Computed values

compound	case	method	remark	min. Co-Co bond distance [Å]	largest bonded Co–Co distance [Å]	Co(surface)-Si(adsorbate) bond distance [Å]
Co(0001) (clean surface)	surface Co atom (bonded to 9 Co, and to Si of the adsorbate; level with the adsorbate-free surface's top heavy atom; one of 2 alike) beside the adsorbed product of the step SiMe3* → SiMe2* + Me* (earlier: SiMe3(NMe2) dissociates at its bond to NMe2), θ = 1.19 nm⁻²	r2SCAN+rVV10	the product may have lower forms	2.41	2.51	2.29